Simulation summary

Calculations on a free-standing (010) slab of monoclinic (P21/c) ZrO2 with 5 cation layers (before adsorption) with r²SCAN+rVV10 (remark: the same calculation in HSE06 missed its lab check; the k-mesh can miss a band edge) yield an IP (bulk VBM, average of both sides) of 8.07 eV. Calculations on a free-standing (101) slab of tetragonal (P42/nmc) ZrO2 with 6 cation layers (orientation referred to a 3.6 × 3.6 × 5.2 Å cell, 1×2 in-plane repeat, clean slab, 2 La replacing Zr and 1 O vacancy per 91 Å² lateral cell, dopants in the central slab layers) with one-shot HSE06 on r²SCAN+rVV10 orbitals and geometries (remark: not checked against measurements; the doped film is only metastable; the k-mesh can miss a band edge) yield an ionization energy of the surface with the higher vacuum level of 8.01 eV, a lower of the two faces' vacuum levels minus the valence band edge energy of 7.89 eV, an EA (higher-vacuum-level surface) of 2.39 eV, a χ (surface with lower E_vac) of 2.27 eV and a calculated VBM–CBM gap (counting any surface states) of 5.62 eV.